Simulation summary

FePtPdNi intermetallic (Pmmm) (+2% uniaxial strain along [010]) was studied in PBE, where its net spin moment equals 1.2 μ_B/atom.
monoclinic AlNbO4 (C2/m) (+1% uniaxial strain along [001], other dimensions held) was studied in PBEsol (remark: doubtful), where its me* equals 1.30 m0.
Sn3STe2 (P-3m1) was studied in PET-OMAD-S (machine-learned potential), where its E_form equals -0.3 eV per atom.
FeCo3 (C2/m) was studied in PET-OMat-S (machine-learned potential) (remark: without LO-TO splitting), where its highest-frequency Γ mode without LO–TO splitting equals 275 1/cm.